Compound  Space group  Functional  Calculated gap between filled and empty levels [eV]
Hg₃Cd₄S₆Se  R3m  LDA  0.000